When Al2FeIr2MnSc2 (No. 115) is calculated with PET-OMat-S (machine-learned potential), the elastic stiffness constant C44 is 81.48 GPa, the Poisson's ratio from the Hill-averaged bulk and shear moduli is 0.312, the v_L (polycrystal) is 4.967 km/s, the v_t (polycrystal) is 2.598 km/s and the Debye temperature (elastic) is 350.8 K.

We ran rev-vdW-DF2 on HfSn3S6Se2 (P3m1) (+1.5% biaxial strain in the (10-10) plane) and found that its strain energy per atom is 2.315 meV per atom and its avg. in-plane stress (+ = tension) is 1.099 GPa.